{"formula": "monoclinic HfO2", "case": "complex formed by an Al-for-Hf substitution and a W-for-Hf substitution (Al_Hf–W_Hf), charge -1, spin 1, about C1 symmetry, nucleus: Hf with 7 O at 2.03 to 2.26 Å, 3.57 Å from the atom with the most spin", "xc": "PBEsol on HSE06 geometries", "remark": "hardly checked against measurements for such a metal; the isotropic part lacks core polarization", "isotropic hyperfine coupling constant of ¹⁷⁷Hf [MHz]": 5.75, "¹⁷⁷Hf anisotropic hyperfine parameter b (A∥ = a + 2b) [MHz]": 0.28}